Simulation summary

Within r2SCAN, CsMo₂TcS₃ (cesium molybdenum technetium sulfide) [P2₁/m] is found to have a K0 of 32 GPa.

schafarzikite-type ZnSb₂O₄ was studied in r2SCAN+rVV10, where its K0 equals 59 GPa.

Within r2SCAN+rVV10, YZr2Sn [Cmcm] is found to have a K0 of 81 GPa.

Within r2SCAN+rVV10, Cs₂In₇Sb (cesium indium antimonide) [P4̄m2] is found to have a K0 of 31 GPa.

Hf₃Zn₃N (hafnium zinc nitride) [Fd3̄m] was studied in r2SCAN+rVV10, where its K0 equals 155 GPa.

Within r2SCAN+rVV10, LiSr₄Ag₃ intermetallic [Pmm2] is found to have a K0 of 26 GPa.

Within r2SCAN+rVV10, CdZnTe2 [I-42d] is found to have a K0 of 47 GPa.

CsCl-type LaZn [Pm-3m] was studied in r2SCAN, where its K0 equals 49 GPa.

Al₂Te₃ (aluminum telluride) [Cc] was studied in r2SCAN+rVV10, where its K0 equals 30 GPa.

CuFeO₃ (copper iron oxide) [R3̄] was studied in r2SCAN+U+rVV10, where its K0 equals 214 GPa.

Within r2SCAN+rVV10, In2BiSb [P-4m2] is found to have a K0 of 42 GPa.

Within r2SCAN, Rb3PbF6 [P21/c] is found to have a K0 of 30 GPa.